crystal; case; method; remark; passivation reaction energy (negative if exothermic) exchanging atoms with α-rhombohedral B and Si (Fermi level at mid-gap of Si) [eV]
B replacing the dangling-bond Si (backed by two Si and one O) near HfSiO₄ on Si(001); 0.7 Å beneath the top (001) surface of Si in contact with HfSiO₄, interface 1; HISS; "one site in one model; includes a wider rearrangement of the stack; not checked against measurements"; 1.40